Formula  Space group  Case  Functional  Remark  Result
wurtzite AlP (10-10) surface  No. 186  10.0 Å thin film  PBE+D3(BJ)  -  CBM depth below vacuum 3.8 eV
NiTi  P21/m  (010) surface, 11.9 Å film  r2SCAN+rVV10  -  N(E) within ~0.2 eV of E_F 0.848 states/eV per atom
F2 Ta1 Te1  No. 123  tellurium-site bromine (Br_Te), sublattice concentration 1/8  GGA-PBEsol  -  substitution energy E_sub -0.8 eV
C2 Nb1 Si1  No. 156  -  SevenNet-l3i5 (machine-learned potential)  -  softest optical mode frequency at q = 0 (negative if unstable) 147.4 cm⁻¹
Cu1 Se1 (10-10) surface  No. 194  13.4 Å thin film  GGA-PBEsol  -  surface energy 0.7 J/m^2
Al1 C2 V1  No. 160  -  GGA-PBEsol  without LO-TO splitting  highest optical phonon frequency at Γ 814 cm⁻¹
F1 N1 Zr1 (110) surface  No. 216  3.6 Å thin film  SevenNet-0+D3(BJ) (machine-learned potential)  -  surface energy 0.7 J/m^2
cubic perovskite BaZrO3  -  neutral oxygen vacancy defect (Vac_O), 40-atom supercell  GGA-PBE  -  mean outward displacement of first-shell atoms from the defect site 0.018 angstrom; maximum host-atom displacement 0.025 angstrom